{"formula": "trigonal ordered Sn0.25Si0.75", "sg": "#156", "case": "in the GeSi3 lattice", "xc": "DFT (LDA)", "elastic constant C33 [GPa]": 246.1, "elastic constant C44 [GPa]": 36.61}
{"formula": "Mg2ZnN2", "sg": "I4/mmm", "xc": "DFT (PBEsol)", "elastic constant C33 [GPa]": 363.9, "elastic constant C44 [GPa]": 30.74}